Crystal & Space group & Case & Theory & Result \\
\hline
orthorhombic NbW$_{3}$GeSi$_{7}$ & No. 44 & - & r²SCAN & electronic DOS in a window of about ±0.4 eV centered on the Fermi energy 0.225 states/eV per atom \\
orthorhombic Mo$_{3}$C$_{2}$ & Pnma & - & GGA-PBE & electronic DOS in a window of about ±0.4 eV centered on the Fermi energy 0.456 states/eV per atom \\
TaSnPt2Te8 & P2/m & - & LDA+SOC & electronic DOS in a window of about ±0.4 eV centered on the Fermi energy 0.580 states/eV per atom \\
orthorhombic TaWMo$_{2}$Si$_{8}$ & Pmmm & (100)-plane biaxial strain: +1.5%, cell clamped out of plane & GGA-PBEsol & electronic DOS in a window of about ±0.4 eV centered on the Fermi energy 0.224 states/eV per atom; E(ε) − E(0) 9.470 meV per atom; mean in-plane stress (negative in compression) 7.358 GPa \\